Within r²SCAN+rVV10, GeInS (R$\bar{3}$m) is found to have a mean mass of the heavier carrier of 0.28 mₑ.
LaSn$_{3}$Ti (P6$_{3}$/mmc) was studied in phonons alone in r²SCAN, at 300 K, where its mean free path of electrons at 300 K in r2SCAN equals 12.2 nm.
Within r2SCAN, B$_{6}$MoNaNb (R3m) is found to have a phonon-limited resistivity at 300 K along the best direction in r2SCAN of 14.86 μΩ cm, a ratio of the highest to the lowest resistivity by direction in r2SCAN of 1.26, a phonon-limited resistivity at 77 K by Ziman's formula in r2SCAN of 1.03 μΩ cm, a rise of the phonon-limited resistivity with temperature at 300 K in r2SCAN of 0.508 % per K, a Drude lifetime of the electrons at 300 K in r2SCAN of 39.3 fs and a plasma energy in r2SCAN of 2.69 eV.
Within r2SCAN, C$_{4}$MgN$_{4}$Se$_{4}$Zn (R3) is found to have a density of 2.69 g/cm³, an energy above competing phases of 424 meV/atom and a cohesive energy of 4.41 eV/atom.
Within r2SCAN, Na2Hg3PbBi4 (P4/mmm) is found to have a density of 9.74 g/cm³, an energy above competing phases of 101 meV/atom, a cohesive energy of 1.62 eV/atom and a states at Fermi level of 0.37 per eV per atom.
Ge$_{2}$NiSr (Cmcm) was studied in r2SCAN, where its share of sunlight that a flat surface absorbs equals 46 %, its plasmonic quality −ε1/ε2 at 633 nm equals 0.15, its reflectance at 633 nm equals 47 %, its transmittance of daylight through a film 10 nm thick equals 42 %, its contrast of the reflectance between polarisations at 633 nm equals 7 points and its mean ε2 of the transitions between bands from 800 to 2500 nm equals 23.8.
Hg$_{2}$S$_{2}$Ta (R$\bar{3}$m) was studied in r²SCAN, from the Fermi surface, where its mean plasma frequency equals 2.92 eV.
Cd$_{2}$O$_{6}$Rb$_{2}$Te (C2/m) was studied in DD-r²SCANH with spin-orbit coupling, where its theoretical band gap equals 4.9 eV.
BrF$_{2}$Li (C2/m) was studied in r²SCAN+rVV10, where its density equals 3.73 g/cm³, its energy above competing phases equals 143 meV/atom and its cohesive energy equals 3.01 eV/atom.
Within PBEsol, AsNZr$_{2}$ (P6$_{3}$/mmc) is found to have a phonon-limited resistivity at 300 K along the best direction of 16.55 μΩ cm, a ratio of the highest to the lowest resistivity by direction of 1.23, a phonon-limited resistivity at 77 K by Ziman's formula of 1.62 μΩ cm, a rise of the phonon-limited resistivity with temperature at 300 K of 0.42 % per K, a Drude lifetime of the electrons at 300 K of 25.9 fs and a plasma energy in PBEsol of 3.27 eV.
CsF$_{3}$Sn (R3c) was studied in r²SCAN+rVV10, where its theoretical band gap equals 4.0 eV.
Cs$_{3}$NaO$_{4}$Ti (P2$_{1}$3) was studied in a search for other structures (r²SCAN, from learned potentials' guesses), where its height above the crystal of the lowest other structure that a search finds equals -96 meV per atom.